Compound  Symmetry  Functional  Theoretical band gap [eV]
tetragonal In2TeSe2  No. 109  r²SCAN  1.79
dmitryivanovite (monocalcium aluminate)  -  HSE  6.26
monoclinic Ga4Sb2S9  No. 11  DD-RSH-CAM with spin-orbit coupling  1.86
trigonal Ca2Bi2Te5  No. 164  rev-vdW-DF2  0.72
orthorhombic Mg3CdS4  No. 65  DD-RSH-CAM with spin-orbit coupling  3.27
orthorhombic NaTlBaO3  No. 63  HSE  1.73
titanite-type CaAlSiO4F  -  TASK  7.99
triclinic Ca7GaTa32O88  No. 1  HSE  1.70
rhombohedral YIn3S6  No. 146  HSE  2.08
hexagonal Bi2Si3O9  No. 176  DD-RSH-CAM with spin-orbit coupling  6.27
CuIn2Se3Br  P1  HSE  1.57
monoclinic Cu3In2GaSe6  No. 5  HSE  1.00